r2SCAN and r2SCAN+rVV10 run on monoclinic F1 P1 S3 (Pc, no. 7) (remark: signs depend on the cell's orientation) finished: Pockels coefficient (r11) = -13.5 pm/V, Pockels coefficient (r21) = 1.90 pm/V, Pockels coefficient (r42) = 1.38 pm/V, Pockels coefficient (r33) = -1.09 pm/V, Pockels coefficient (r51) = -0.87 pm/V, Pockels coefficient (r62) = 0.77 pm/V
r2SCAN+SOC run on monoclinic Ca4 S1 Se1 Te2 (P2/m, no. 10) finished: undoped carriers of each sign (900 K) = 3.7e+15 per cm³
r2SCAN run on calciotantite (CaTa4O11) finished: elastic constant (C11) = 240 GPa, elastic constant (C12) = 198 GPa, elastic constant (C13) = 111 GPa, elastic constant (C33) = 386 GPa, elastic constant (C44) = 91.0 GPa
r2SCAN run on double perovskite Sr2TbRuO6, at 300 K finished: frequency below which heat is carried in 100 nm grains (50%) = 68 cm-1, frequency below which heat is carried in 100 nm grains (90%) = 197 cm-1
r2SCAN run on tetragonal P1 Pd5 Zn1 (P4/mmm, no. 123) finished: rms displacement along one axis at 0 K (Pd) = 0.037 Å, rms displacement along one axis at 0 K (Zn) = 0.047 Å, rms displacement along one axis at 0 K (P) = 0.047 Å
r2SCAN+SOC run on Aurivillius-phase SrBi2Ta2O9 (Cmc21, no. 36), conduction-band electrons finished: Seebeck coefficient at 300 K (doping 1e+18 per cm³) = -486 μV/K, Seebeck coefficient at 300 K (doping 1e+19 per cm³) = -290 μV/K, Seebeck coefficient at 300 K (doping 1e+20 per cm³) = -118 μV/K, Seebeck coefficient at 300 K (doping 1e+21 per cm³) = -29 μV/K
r2SCAN run on nadorite (PbSbO2Cl) finished: calculated band gap = 2.36 eV
HSE06+SOC run on IOF3 (P212121), holes finished: highest power factor over relaxation time (300 K) = 5.3 ×10¹⁰ W/(m K² s), highest power factor over relaxation time (600 K) = 13 ×10¹⁰ W/(m K² s), highest power factor over relaxation time (900 K) = 19 ×10¹⁰ W/(m K² s)